DFT results

Zn₄BeS₅(112̄0) slab (R3m), 5.6 Å thick film by HSE06 -> mean distance to the nearest neighbour 2.214 Å, distance between the film's outermost nuclei 4.085 Å, shortest distance between two atoms 2.012 Å
Mo₂VTaO₁₁ (R3m) by HSE03 -> calculated smallest direct gap 2.343 eV
In₄Se₃S, Sb-on-Se substitution (site 3 of 3) in a sheet, substituted fraction x = 1/12 by HISS (remark: doubtful) -> ionization energy 6.61 eV
Co₂RhMgC (P4/mmm), neutral Rh vacancy, 30-atom supercell by PBEsol -> density of states within about 0.4 eV of the Fermi level 0.871 states/eV per atom, spin polarisation near the Fermi level -26.33 %, net spin moment of the cell 5.01 μB, largest spin moment on one atom 0.550 μB
TaNb2Mo2Si10 (Fmmm), (001) surface, 11.4 Å film by optB88-vdW -> density of states within about 0.2 eV of the Fermi level 0.518 states/eV per atom
Sn₄CoMn(100) slab (I422), 6.4 Å thick film by PBEsol+DMFT -> calculated band gap 0.00 eV
Al₃GaPAs₃ (P3m1), Sb-on-P substitution, substituted fraction x = 1/4 by HSE06 -> calculated widest gap near the Fermi level 1.833 eV, calculated gap between filled and empty levels 1.833 eV
Y₃C(112̄0) slab (R3̄m), 5.3 Å thick film by r2SCAN+SOC -> density of states within about 0.2 eV of the Fermi level 1.243 states/eV per atom
PtMg₂SrGe (I4mm), neutral native Pt interstitial, 25-atom supercell by PBEsol -> density of states within about 0.4 eV of the Fermi level 0.452 states/eV per atom
VTi₆Sb₂ (P6̄2m), Sn-on-Sb substitution, substituted fraction x = 1/6 by PBEsol -> density of states within about 0.4 eV of the Fermi level 1.029 states/eV per atom
AlNiPdTi (F4̄3m) by PBEsol -> formation energy -0.67 eV/atom
Al₃Ga₂In₃As₈ (Cm), neutral Ga-on-In antisite (site 3 of 3), 48-atom supercell by LDA -> calculated gap between filled and empty levels 0.092 eV